DFT results

When an In atom (bonded to 6 O; 2.81 Å from the defect) at interstitial H (charge +1; as a hydroxyl; nearest metals In at 2.3 Å, Zn at 2.4 Å, Zn at 2.4 Å, Ga at 2.7 Å and In at 2.8 Å) in amorphous InGaZnO4 quenched at 3 K/ps is calculated with HSE06 on r²SCAN geometries (remark: such values missed their lab check, which had only other elements; a learned potential made the glass; includes a lasting rearrangement of the glass), the C_Q(¹¹⁵In) is -157 MHz.